Calculated properties

[DFT (PBEsol)] BaPb3V2O8 (Amm2) (remark: doubtful: the cell and its end members may not have kept one structure): enthalpy of mixing ΔH_mix from the I4/mmm end members Ba2VO4 and Pb2VO4 = -1.827 meV/atom